DFT results

| Formula | Space group | Case | Method | Remark | Result |
|---|---|---|---|---|---|
| AlMgLiO3 | Imm2 | - | r²SCAN | - | formation energy from the elements -2.92 eV atom⁻¹ |
| sodium-doped SnS with a dopant concentration of 10^18.35 cm⁻³, annealed at 250 °C after growth at 250 °C, an anion share of 1 and a hydrogen partial pressure of 10^−2 bar | - | - | HSE (33% exact exchange) defect energies in mass action | hydrogen from H2 or its compound with the anion, whichever gives it the lower chemical potential | log10 of the free hole concentration p in cm⁻³ 18.36; supersaturation Δμ -0.0805 eV |
| SrBaLi2Sb2 | Pmn2_1 | - | HSE06 | - | calculated E_g (direct) 1.11 eV |
| NiCuBa2N2 | P2_1/m | - | r²SCAN | - | atomic volume 20.6 Å³/atom |
| BP with 40% BAs, doped with 10^17.65 cm⁻³ Mg, grown at 900 °C with anion share 0 and 10^−3 bar of hydrogen, annealed at 575 °C | - | - | VASP (PBEsol with hybrid band edges) | - | log10 of the free hole concentration p in cm⁻³ 16.86; supersaturation Δμ 3.08 eV |
| SrPd | Pm-3m | (110) surface | GGA-PBE | - | E_surf 0.56 J/m^2 |
| CdBr2 | P-3m1 | - | r²SCAN+rVV10 | - | magnetization M 0.00 μB per atom |
| Cu3Ca4Si3 | P2_1/m | - | r²SCAN | - | atomic volume 21.8 Å³/atom |